First-principles data

formula & symmetry & method & enthalpy of formation [eV/atom] \\
\hline
Cu$_2$HgBrCl$_2$I & P1 & r2SCAN meta-GGA & -0.56 \\